{"compound": "α-cristobalite SiO2(101) with 4.9 single silanols per nm²", "system": "reaction O-SiH(NMe2)2* + H2O2 → O-Si(NMe2)2(OH)* + H2O (oxidant's insertion; following O-H* + SiH(NMe2)3 → O-SiH(NMe2)2* + HNMe2; the grafted Si is bonded to one O of the surface), 1.63 nm² cell", "method": "transition-state theory on HSE06-D3(BJ)//r2SCAN+rVV10", "remark": "not checked against measurements", "log10 of the rate in s⁻¹ per unoccupied site for gas-phase reactant at 1 Torr crossing the barrier at 100 °C": -5.7, "log10 of the rate in s⁻¹ per unoccupied site for gas-phase reactant at 1 Torr crossing the barrier at 200 °C": -4.2, "log10 of the rate in s⁻¹ per unoccupied site for gas-phase reactant at 1 Torr crossing the barrier at 300 °C": -3.1, "log10 of the rate in s⁻¹ per unoccupied site for gas-phase reactant at 1 Torr crossing the barrier at 400 °C": -2.3, "log10 of the rate constant in s⁻¹ from the adsorbed state at 100 °C": -2.6, "log10 of the rate constant in s⁻¹ from the adsorbed state at 200 °C": 0.7}
{"compound": "H-terminated Si(111) (one H per surface Si atom)", "system": "etch step (*Si)Ge(OH)3 + HCl(g) → *SiH + GeCl(OH)3(g) (HCl breaking the last Ge-Si back bond), 1.15 nm² surface cell", "method": "transition-state theory on r2SCAN+rVV10", "remark": "this method missed its lab check on barriers", "log10 of the forward rate per vacant site (s⁻¹) from the gas at a reactant partial pressure of 1 Torr and 25 °C": -18.3, "log10 of the forward rate per vacant site (s⁻¹) from the gas at a reactant partial pressure of 1 Torr and 250 °C": -9.8, "log10 of the forward rate per vacant site (s⁻¹) from the gas at a reactant partial pressure of 1 Torr and 600 °C": -5.2, "log10 of the rate constant in s⁻¹ for reaction from the adsorbed state at 25 °C": -15.1, "log10 of the rate constant in s⁻¹ for reaction from the adsorbed state at 250 °C": -3.6, "log10 of the rate constant in s⁻¹ for reaction from the adsorbed state at 600 °C": 2.6}